First-principles data

2H-AlN, strontium substituting for aluminum (SrAl), μ_tot(q = 0) = 1 μB, μ_tot(q = -1) = 0 μB
functional: HISS
ΔQ (0/-1): 2.08 amu^½ Å
peak atomic displacement for the 0/-1 charge-state pair: 0.16 Å